Calculated properties

Q: What does r²SCAN+rVV10 give for ZrGeTeSe<sub>3</sub> [Cmc2<sub>1</sub>]?
A: The Zr-site V<sub>zz</sub> is -3.22 ×10²¹ V/m², the (V<sub>xx</sub> − V<sub>yy</sub>)/V<sub>zz</sub> at the Zr site is 0.26, the size of the Zr NMR quadrupolar coupling C<sub>Q</sub> is 13.7 MHz, the highest nuclear quadrupole resonance frequency of zirconium is 4.06 MHz, the Ge-site V<sub>zz</sub> is -12.7 ×10²¹ V/m² and the (V<sub>xx</sub> − V<sub>yy</sub>)/V<sub>zz</sub> at the Ge site is 0.19.

Q: What does r²SCAN give for BaCrPuN<sub>4</sub> [P-1]?
A: The effective mass of electrons at an angle of 14° to [1−10] is 4.0 m_0 and the effective mass of electrons at an angle of 13° to [110] is 14 m_0.

Q: What does r²SCAN+U give for Mo<sub>2</sub>O<sub>2</sub>(PO<sub>4</sub>)(P<sub>2</sub>O<sub>7</sub>) [P2<sub>1</sub>/c]?
A: The N<sub>V</sub> (300 K) is 3.8e+20 per cm³, the energy separation to the next valence band of the same spin is 0.00 eV and the absolute VBM↑–VBM↓ separation is 1.50 eV.

Q: What does r²SCAN+rVV10 give for Sr4SnTe5 [I4]?
A: The rigidity modulus is 22.0 GPa, the Young's modulus is 54.8 GPa, the Poisson ratio is 0.25, the crystallographic density D<sub>x</sub> is 5.06 g cm⁻³, the bulk modulus (K) is 35.9 GPa and the universal anisotropy factor A<sub>U</sub> is 1.5.

Q: What does r²SCAN+U give for Cs<sub>2</sub>RbMnO<sub>4</sub> [Imm2]?
A: The N<sub>V</sub> (300 K) is 6.3e+20 per cm³, the energy separation to the next valence band of the same spin is 0.01 eV and the absolute VBM↑–VBM↓ separation is 1.21 eV.

Task: estimate the r²SCAN result for hexagonal samarium phosphate.
Answer: n-type DOS effective mass 0.75 m_0, effective conduction band density of states (300 K) 1.6e+19 per cm³, energy separation between the two lowest conduction bands 0.61 eV, hole mass 3.8 m_0, hole density-of-states effective mass 3.9 m_0 and N<sub>V</sub> (300 K) 1.9e+20 per cm³

Q: What does r²SCAN give for krieselite (Al<sub>2</sub>GeO<sub>4</sub>F<sub>2</sub>)?
A: The average partial charge on aluminum by Bader partitioning is 2.62 e, the average partial charge on germanium by Bader partitioning is 2.54 e, the average partial charge on oxygen by Bader partitioning is -1.49 e and the average partial charge on fluorine by Bader partitioning is -0.91 e.

Task: estimate the r²SCAN result for LaYGa<sub>3</sub> [Cmcm].
Answer: rigidity modulus 54.8 GPa, Young's modulus 131 GPa, Poisson ratio 0.20, crystallographic density D<sub>x</sub> 6.06 g cm⁻³, bulk modulus (K) 72.1 GPa and universal anisotropy factor A<sub>U</sub> 0.11

Task: estimate the r²SCAN result for YScCu2Sn2 [P3m1].
Answer: absorptive part ε<sub>2</sub> of the interband dielectric function averaged from 800 to 2500 nm 14

Q: What does r²SCAN give for La<sub>6</sub>Ir<sub>3</sub>Se [P2<sub>1</sub>/m]?
A: The atomic volume is 30 Å³ per atom.

Q: What does r²SCAN+U give for Ba<sub>2</sub>Cu<sub>3</sub>F<sub>10</sub> [C2/m]?
A: The formation enthalpy is -2.8 eV atom⁻¹.

Task: estimate the r²SCAN+rVV10 result for Cs<sub>2</sub>NaAs<sub>7</sub> [P2<sub>1</sub>/c].
Answer: effective hole mass along a direction tilted 21° from the c axis 0.85 m_0, hole effective mass along the b axis 1.6 m_0 and effective mass of holes in a direction inclined at 20° to [10−1] 2.4 m_0

Task: estimate the HSE result for CsNpVBr<sub>6</sub> [P312].
Answer: calculated E<sub>g</sub>^dir 3.79 eV

Q: What does r²SCAN give for NbRh5Pt6 [Immm]?
A: The average Bader volume of Nb is 11.2 Å3, the average Bader volume of Rh is 13.9 Å3 and the average Bader volume of Pt is 16.1 Å3.

Task: estimate the r²SCAN result for Y<sub>5</sub>As<sub>4</sub>S [I4/m].
Answer: average Bader volume of Y 15.5 Å3, average Bader volume of As 33.3 Å3 and average Bader volume of S 29.2 Å3

Q: What does r²SCAN give for Sr<sub>2</sub>Pd<sub>3</sub>Ag [R-3m]?
A: The elastic constant C<sub>11</sub> is 127 GPa, the elastic constant C<sub>12</sub> is 56.2 GPa, the elastic constant C<sub>13</sub> is 55.8 GPa, the elastic constant C<sub>33</sub> is 139 GPa, the elastic constant C<sub>44</sub> is 26.9 GPa and the elastic constant C<sub>14</sub> is 7.0 GPa.

Task: estimate the r²SCAN result for La<sub>4</sub>Al [I4/m].
Answer: formation enthalpy -0.2 eV atom⁻¹

Task: estimate the r²SCAN+rVV10 result for Ba4GeSb4 [P42/nmc].
Answer: energy above the convex hull 31 meV per atom, cohesive energy E<sub>c</sub> 3.74 eV atom⁻¹, crystallographic density D<sub>x</sub> 5.19 g cm⁻³ and ΔH<sub>f</sub> (incl. SOC) -1.062 eV atom⁻¹

Q: What does r²SCAN give for La2PdAg3Sn4 [P-4m2]?
A: The lanthanum 5d density of states at the Fermi energy per eV per lanthanum atom is 0.70, the lanthanum 4f density of states at the Fermi energy per eV per lanthanum atom is 0.11, the palladium 4d density of states at the Fermi energy per eV per palladium atom is 0.30, the silver 4d density of states at the Fermi energy per eV per silver atom is 0.072, the tin 5s density of states at the Fermi energy per eV per tin atom is 0.060 and the tin 5p density of states at the Fermi energy per eV per tin atom is 0.41.

Q: What does r²SCAN give for MgIr<sub>3</sub> [Imm2]?
A: The average partial charge on magnesium by Bader partitioning is 1.63 e and the average partial charge on iridium by Bader partitioning is -0.54 e.

Task: estimate the r²SCAN result for LaGaGe2O7 [P21/c].
Answer: energy above the convex hull 4 meV per atom, cohesive energy E<sub>c</sub> 5.51 eV atom⁻¹ and crystallographic density D<sub>x</sub> 5.50 g cm⁻³

Task: estimate the r²SCAN result for Sc<sub>3</sub>Ga<sub>2</sub>Al [P4/mmm].
Answer: volume-specific absorption cross-section σ<sub>abs</sub>/V of a small sphere in H₂O (400–700 nm) 13 μm²/μm³ and volume-specific absorption cross-section σ<sub>abs</sub>/V of a small sphere in H₂O (700–1350 nm) 3.1 μm²/μm³

Task: estimate the r²SCAN result for LiAg2NpSe4 [P2/m].
Answer: net magnetic moment μ 0.3 μB/atom

Task: estimate the r²SCAN+U shifted to the HSE06 gap result for RaNiCm2O5 [Immm].
Answer: refractive index n along [100] at λ = 589 nm 2.19, refractive index along the b axis at 589 nm 2.17 and n<sub>c</sub>(589 nm) 2.21